Simulation summary

GGA-PBE predicts that Mo3Au [Fm-3m] (remark: doubtful: the cell and its end members may not have kept one structure) has an alloy formation energy referenced to the Im$\bar{3}$m phases of molybdenum and gold of 424.8 meV atom⁻¹.